amorphous In-Ga-O with In:Ga = 1:5, O atom (bonded to 2 In and 2 Ga at 1.83 to 2.27 Å), undefected host, quenched structure no. 5 | r2SCAN (remark: such values missed their lab check; a learned potential made the glass) | nuclear quadrupole coupling constant C_Q of ¹⁷O: -2.89 MHz | quadrupolar asymmetry parameter η$_Q$: 0.21
Ru(0001) slab with H adatoms in threefold fcc sites at full monolayer coverage, C atom (in a molecule with no bond to the surface; bonded to 3 H and C; one of 2 alike) of intact adsorbed AlMe2(OiPr), coverage = 0.99/nm2 | RPBE ΔSCF on r2SCAN+rVV10 geometries (remark: its lab check passed, but had no case like this; at best metastable, as a reacted form is lower) | C 1s binding energy (referenced to the Fermi level, calibrated to one measured line): 284.03 eV
HfSiO$_4$ (No. 141), titanium-phosphorus pair ($\mathrm{Ti_{Hf}}$–$\mathrm{P_{Si}}$), charge -1, spin 1, about Cs symmetry, nucleus: O with 1 Si at 1.61 Å, 1 Hf at 2.13 Å and 1 Ti at 2.22 Å, 2.22 Å from the atom with the most spin | r2SCAN on HSE06 geometries | quadrupolar coupling constant χ of oxygen-17: -2.84 MHz | net spin within the atom's Voronoi cell: 0.030 electrons
hexagonal La$_2$O$_3$, copper dopant on a lanthanum site, charge +2, spin 1, about C1 symmetry, nucleus: O with 3 La at 2.28 to 2.36 Å, 3.23 Å from the atom with the most spin | DD-PBE0 on HSE06 geometries (remark: a lower, rearranged state exists) | isotropic ¹⁷O hyperfine constant A$_{iso}$: -3.53 MHz | anisotropic ¹⁷O hyperfine coupling constant b (A∥ = a + 2b): -3.83 MHz | quadrupolar coupling constant χ of oxygen-17: -1.83 MHz | net spin within the atom's Voronoi cell: 0.053 electrons
interstitial Ru in amorphous As$_2$Se$_3$, defect charge +3, E$_F$ at mid-gap, mean over cells (lowest-energy site in each) | PBEsol on r2SCAN geometries (remark: not checked against measurements; a learned potential made the glass; charge or spin leaves the guest in some cells; the guest binds to a flaw of the glass in some cells) | E$_{sol}$ vs. bulk Ru: 1.45 eV | solution energy relative to a free Ru atom: -6.32 eV
zero-bias MIM junction of FE Hf$_{0.5}$Zr$_{0.5}$O$_2$(001) (Pca2_1) with Ti(0001) on both sides, 8 cation planes thick, ordered alloy, hcp Ti strained to fit the film, abrupt single-domain model, polarization counted from cubic fluorite, planes counted from the interface that the polarization points away from | r2SCAN+rVV10 (remark: not checked against measurements; the film became distorted at an interface) | average cation Bader charge in cation layer 7: 2.53 e | average cation Bader charge in cation layer 8: 1.95 e
clean Ti(0001) surface, Si atom (in SiH3; bonded to 3 H, and to 3 Ti of the surface) of the adsorbed product of the step SiH4 → SiH3* + H*, coverage = 0.84/nm2 | RPBE ΔSCF on r2SCAN+rVV10 geometries (remark: its lab check passed, but had no case like this; the product may have lower forms) | Si 2p3/2 binding energy (referenced to the Fermi level, calibrated to one measured line): 99.46 eV
bare RuAl(110), ordered monolayer of the thiol C4H10S (R-SH → RS* + ½ H2, R = butyl), 3.99 molecules per nm², 1 per cell | r2SCAN+rVV10 on rev-vdW-DF2 geometries (remark: this kind of calculation missed its lab check; r2SCAN+rVV10's magnetism here may be an artefact; such changes were mostly too negative) | work function shift relative to the uncoated surface: -1.25 eV
P-4m2 phase of Si$_3$Ge with vanadium substituted for 6.25% of its germanium atoms (7.5×10²⁰ dopants per cm³), ordered alloy, periodic dopants in charge state q = 0, undoped lattice parameters from r2SCAN, w/o SOC | TASK on r2SCAN geometries (remark: not checked against measurements; the valence band edge is ill-defined) | V d-band center (majority spin, in the conduction band) relative to the valence band maximum: 1.11 eV | minimum energy of the spin-majority V d level in the CB, measured from the valence band maximum: 0.94 eV | top of the majority-spin V d level in the conduction band above the valence band edge: 1.64 eV | occupation of the majority-spin V d level in the conduction band: 0.0 % | fraction on V of the V d level in the majority-spin conduction band: 52 %
a-InGaZnO (In:Ga:Zn = 2:1:2), H atom (neighbours In at 1.85 Å (which has 5 O), Zn at 2.03 Å (3 O); nearest O at 2.63 and 2.79 Å) at an O vacancy holding two H (charge 0; as two H on metals; the missing O was bonded to 2 In and 1 Zn; nearest metals Zn at 2.0 Å, In at 2.1 Å, Zn at 2.9 Å, In at 3.1 Å and Zn at 3.4 Å) | LAK on r2SCAN geometries (remark: such values missed their lab check, which had only other elements; a learned potential made the glass; includes a lasting rearrangement of the glass) | ²H C_Q: 0.038 MHz | quadrupolar asymmetry parameter η$_Q$: 0.41
a-InGaZnO (In:Ga:Zn = 1:3:2), O atom (bonded to 2 In and 2 Zn; 3.42 Å from the defect) at interstitial H (charge -1; as H on metal; nearest metals In at 1.8 Å, In at 2.3 Å, Ga at 2.4 Å, Ga at 2.7 Å and Ga at 3.1 Å) | HSE06 on r2SCAN geometries (remark: such values missed their lab check; a learned potential made the glass; usually not the lowest form at this charge; includes a lasting rearrangement of the glass) | nuclear quadrupole coupling constant C_Q of ¹⁷O: 1.55 MHz
regular Hf-O bond in the near-interface region of HfO$_2$ on the (001) surface of Si, 1.7 Å into the amorphous HfO2 from interface 1, the upper (001) face of Si against HfO2, total charge 0, reaction: among the atoms of Hf-O + HF, a step that breaks Si-O, O-Hf, O-H and Hf-F and forms Si-F, O-H and O-Hf | HSE06 (remark: one path at one site in one model; a more direct path may be much lower; not checked against measurements) | apparent activation energy relative to the separated neutral site and gas-phase HF: 1.82 eV